First-principles data

Ti3Rh2 (space group No. 123)
functional: r²SCAN
calculated band gap: 0.0 eV

Ag2NiMnO4 (space group No. 10)
functional: r2SCAN+U
formation enthalpy: -1.2 eV atom⁻¹

HgCrNpO6 (space group No. 15)
functional: r2SCAN shifted to the HSE06 gap
calculated offset of the absorption onset above the band gap: 0.29 eV
direct optical absorption onset E_onset at 10 μm⁻¹: 2.45 eV
direct absorption coefficient at 589 nm: 1.1 per μm
ideal solar cell efficiency η (thickness L = 0.5 μm, direct absorption): 16.8 %

La3Ir (space group Pnma)
functional: r²SCAN
atomic volume: 32 Å3/atom

NpAuGa (space group P63/mmc)
functional: r²SCAN
worst-axis ρ_0λ: 28.5 ×10⁻¹⁶ Ω m²

La12Ni6Ag (space group No. 204)
functional: r²SCAN
Bader partial charge averaged over La sites: 0.86 e
Bader partial charge averaged over Ni sites: -1.35 e
Bader partial charge averaged over Ag sites: -1.69 e

TlThF5 (space group P21/c)
functional: r²SCAN
atomic volume: 16 Å3/atom

Ag6TeS2 (space group C2/m)
functional: r2SCAN+rVV10
remark: elastically unstable
elastic constant C44: 5.7 GPa
elastic constant C55: 13.7 GPa
elastic constant C66: -2.0 GPa
elastic constant C15: 10.8 GPa
elastic constant C25: 7.8 GPa
elastic constant C35: 15.1 GPa

NaLi2MnO4 (space group No. 31)
functional: r2SCAN with spin–orbit coupling
magnetic polarization J (spin only): 0.26 T

Rb4PbU3S12 (space group Im-3m)
functional: r2SCAN shifted to the HSE06 gap with spin–orbit coupling
direct absorption coefficient at 589 nm: 27 per μm
ideal solar cell efficiency η (thickness L = 0.5 μm, direct absorption): 30.8 %

NaAlH3BP2O10 (space group No. 15)
functional: r²SCAN
energy separation between the two highest valence bands: 0.00 eV

Mg4Pt3 (space group No. 166)
functional: r²SCAN
electronic DOS at the Fermi energy: 0.30 per eV per atom

Y6RhIn2 (space group No. 189)
functional: r²SCAN
bulk modulus B_0: 58 GPa

AgCN4H4 (space group P-1)
functional: r2SCAN+rVV10
effective mass of electrons: 1.50 m0

Ni11As8 (space group P41212)
functional: r²SCAN
worst-axis ρ_0λ: 70.8 ×10⁻¹⁶ Ω m²

BaZnSi3O8 (space group No. 2)
functional: r²SCAN
pressure coefficient of the band gap dE_g/dP: 34.3 meV/GPa
calculated band gap volume deformation potential: -2.70 eV
calculated V(∂E_g^dir/∂V): -2.72 eV
bulk modulus: 78.7 GPa